Calculated properties

We ran GGA-PBEsol on trigonal Ba₂SnS₃ in #164 and found that its elastic Debye temperature is 252.0 K.
When monoclinic Ta₅Pt in #12 is calculated with r2SCAN meta-GGA (remark: without LO-TO splitting), the highest zone-center phonon frequency is 188 cm-1.